Computed values

At the PBEsol level, W diffusion along the Σ19 (116)[1-10] symmetric tilt grain boundary in bcc Mo (remark: the same calculation in r2SCAN missed its lab check) shows a relative energy of substitutional W, referenced to the most stable W state there of 0.00 eV, an energy of the W–vacancy complex on Mo sites above the most stable W configuration there of 0.99 eV and an excess energy of interstitial or interstitialcy W over the most favorable W state there of 0.33 eV.